DFT results

orthorhombic BiCd2AsO6 (space group Cmc21), neutral H interstitial, 40-atom cell by r2SCAN meta-GGA -> largest displacement of a host atom 0.475 Å
rhombohedral ordered Sn0.5Ge0.5Te (space group R3m), two-dimensional crystal, 1 layer by DFT-LDA (remark: doubtful) -> electron affinity (EA) 4.7 eV
tetragonal Cu2AgMg (space group I-4m2), neutral vacancy on the Ag sublattice, 32-atom cell, from the pure elements by HSE06 hybrid DFT (remark: doubtful: it includes the strain energy of another functional's geometry) -> defect formation energy 0.9 eV
In5Ga2Sb7 (space group F222), Cd substituting for In (site 2 of 3), 20% Cd by r2SCAN+SOC -> near-Fermi-level density of states (DOS, window half-width ≈ 0.4 eV) 0.384 states/eV per atom
FePtPd2Ni4 (space group Pmmm), neutral Fe-on-Pt antisite, 32-atom cell by r2SCAN meta-GGA -> near-Fermi-level density of states (DOS, window half-width ≈ 0.4 eV) 0.843 states/eV per atom, spin polarization near the Fermi level -63.56 %, total spin magnetic moment of the cell 31.87 Bohr magnetons, highest spin magnetic moment among all atomic sites 3.296 Bohr magnetons
(010)-oriented monoclinic AlNi2P surface (space group P21/c), 8.2 Å film by HISS -> near-Fermi-level density of states (DOS, window half-width ≈ 0.2 eV) 0.250 states/eV per atom
(110)-oriented tetragonal AuMgBa2 surface (space group P4/mmm), 11.4 Å film by r2SCAN meta-GGA -> near-Fermi-level density of states (DOS, window half-width ≈ 0.2 eV) 0.970 states/eV per atom
orthorhombic Be2PN3 (space group Cmc21), N-site Se (next to 3 Be and 1 P), 1 in 18 by DFT-LDA (remark: doubtful) -> total spin magnetic moment of the cell 0.479 Bohr magnetons, highest spin magnetic moment among all atomic sites 0.097 Bohr magnetons
rhombohedral ordered Mg0.5Zn0.5S0.75Se0.25 (space group R3m), Zn-site In (next to 4 S), 1 in 8 by DFT (PBEsol) -> substitution energy 1.5 eV
PtTeSe4, neutral Se vacancy (next to 1 Pt and 2 Te) in a sheet, 36-atom cell by DFT (PBEsol) -> ionisation energy 5.2 eV
tetragonal AlW6Ta (space group P4/mmm) by r2SCAN meta-GGA -> near-Fermi-level density of states (DOS, window half-width ≈ 0.4 eV) 0.661 states/eV per atom
tetragonal PtRuCaSi2 (space group I-4m2), Si-site Ge, 1 in 10 by optB88-vdW (remark: doubtful: it includes the strain energy of another functional's geometry) -> substitution energy 0.6 eV